First-principles data

With DFT-r2SCAN, we obtain for UPuNiPt (F-43m, #216) a heat of formation of -0.54 eV/atom.

Calculations on YAg2Au8 (C2/m, #12) with DFT-r2SCAN yield a heat of formation of -0.30 eV/atom.

Calculations on Tl2TcOF5 (Fmm2, #42) with r2SCAN+rVV10 yield a heat of formation of -2.09 eV/atom.

With DFT-r2SCAN, we obtain for MnAu4In (P4/mmm, #123) a heat of formation of -0.21 eV/atom.

With r2SCAN+rVV10, we obtain for C10H10Br2Cl6N2Sn (P2_1/c, #14) a heat of formation of -0.34 eV/atom.

With r2SCAN+U, we obtain for Sr2CoSnO6 (P4/mmm, #123) a heat of formation of -2.18 eV/atom.

Calculations on MgNi4O5(O2)2 (P2/c) with r2SCAN+U yield a heat of formation of -0.93 eV/atom.

Calculations on C8H10FeO4 (P-1, #2) with r2SCAN+rVV10 yield a heat of formation of -0.49 eV/atom.

Calculations on Y5Ni2Al (I4/mcm, #140) with DFT-r2SCAN yield a heat of formation of -0.30 eV/atom.

Calculations on WFe5Si4 (P4/mmm, #123) with DFT-r2SCAN yield a heat of formation of -0.18 eV/atom.

Calculations on CaPd2Au (R-3m) with DFT-r2SCAN yield a heat of formation of -0.64 eV/atom.

With DFT-r2SCAN, we obtain for Mg3Rh2Pt (P-3m1, #164) a heat of formation of -0.65 eV/atom.